DFT results

Calculations on 3-hexyne adsorbed on W(110), with half a layer of O in threefold hollows (2×1) (molecularly adsorbed at 0.88 per nm²) with vdW-DF2 (remark: a bond of the surface opens) yield a shortest bond from adsorbate C to surface W of 2.25 Å.